Simulation summary

Crystal	Symmetry	Case	Functional	Remark	Workfunction [eV]
MgTiIrAl(1 1 0)	F-43m	13.1 Å film	LDA	-	4.25
Nb4N5	I4/m	(110) surface, 19.3 Å film	WC	-	3.33
SrCaNi3	P3m1	(11-20) surface, 6.0 Å film	WC	-	2.41
LaBr2 (lanthanum dibromide)	-	substitutional S impurity at the Br site in a sheet, 1 in 24	PBEsol	doubtful	4.05
SrLaSi3	Cmcm	(100) surface, 9.0 Å film	r2SCAN	-	3.51
Au2ZnAl2	Pmmn	(010) surface, 8.7 Å film	vdW-DF-cx	-	4.59
Zr3NbC2N2(11-20)	R-3m	8.1 Å film	r2SCAN	-	2.85
Ag3SF2(0 1 0)	Immm	9.8 Å film	optB88-vdW	-	5.56